When Mg2PbCu2In2 (C2/m) is calculated with r2SCAN (remark: doubtful: it includes the strain energy of another functional's geometry), the excess enthalpy over a mechanical mixture of Cmmm Mg3Cu2In2 and Cmmm Pb3Cu2In2 is -17.19 meV atom⁻¹.